IrIn(100) surface [C2/m], film 6.5 angstroms in thickness
functional: hybrid DFT (HSE06)
remark: doubtful: the cells may differ in a second way, such as a distortion that only some of them made, so their differences needn't come from the stated change
N(E) within ~0.2 eV of E$_F$: 0.347 states/eV per atom

Hf$_5$Fe$_4$Ga(101) surface [P4/mmm], film 9.2 angstroms in thickness
functional: hybrid DFT (HSE06)
N(E) within ~0.2 eV of E$_F$: 0.338 states/eV per atom
spin polarization P close to the Fermi level: 8.15 %
largest on-site spin moment: 2.692 μ_B

Sc$_7$Co$_2$S$_2$(010) surface [Imm2], film 20.3 angstroms in thickness
functional: HSE12s
N(E) within ~0.2 eV of E$_F$: 0.555 states/eV per atom

BiTeSe$_4$ [P2/m], nanosheet, 4L
functional: optB86b-vdW
N(E) within ~0.2 eV of E$_F$: 0.530 states/eV per atom

TiPd$_2$(001) surface [I4/mmm], film 17.2 angstroms in thickness
functional: DFT (PBEsol)
N(E) within ~0.2 eV of E$_F$: 0.855 states/eV per atom

Sc$_3$NiAl$_5$(10-10) surface [P-62m], film 5.8 angstroms in thickness
functional: DFT (r2SCAN)
N(E) within ~0.2 eV of E$_F$: 0.955 states/eV per atom

Ta2Mn3Si [P63/mmc], (10-10) surface, 12.5 Å film
functional: DFT (PBEsol)
N(E) within ~0.2 eV of E$_F$: 0.985 states/eV per atom
spin polarization P close to the Fermi level: 35.72 %
largest on-site spin moment: 2.979 μ_B

Ag$_2$Cu$_5$(11-20) surface [R-3m], film 5.3 angstroms in thickness
functional: r2SCAN+D3(BJ)-ATM
N(E) within ~0.2 eV of E$_F$: 0.321 states/eV per atom

AgAl$_8$(110) surface [I4/mmm], film 12.1 angstroms in thickness
functional: r2SCAN+SOC
remark: doubtful
N(E) within ~0.2 eV of E$_F$: 0.350 states/eV per atom

PbTe$_3$(100) surface [P4/nmm], film 8.9 angstroms in thickness
functional: DFT (PBEsol)
remark: doubtful
N(E) within ~0.2 eV of E$_F$: 0.406 states/eV per atom

VHf2NbC4 [C2/m], (010) surface, 7.9 Å film
functional: hybrid DFT (HSE06)
N(E) within ~0.2 eV of E$_F$: 0.212 states/eV per atom

Pt$_4$Ag(10-11) surface [R-3m], film 7.2 angstroms in thickness
functional: DFT (r2SCAN)
N(E) within ~0.2 eV of E$_F$: 1.241 states/eV per atom

Ag2Nb3Se6Te [Amm2], (010) surface, 15.2 Å film
functional: optB88-vdW
N(E) within ~0.2 eV of E$_F$: 0.229 states/eV per atom

AgCuAl$_3$(11-20) surface [P-3m1], film 8.4 angstroms in thickness
functional: BLYP
N(E) within ~0.2 eV of E$_F$: 0.348 states/eV per atom

LaNiO$_3$ [R-3c]
functional: DFT (r2SCAN)
N(E) within ~0.2 eV of E$_F$: 0.297 states/eV per atom

SrMgAgZn [R3m], (11-20) surface, 4.7 Å film
functional: DFT (PBEsol)
N(E) within ~0.2 eV of E$_F$: 0.783 states/eV per atom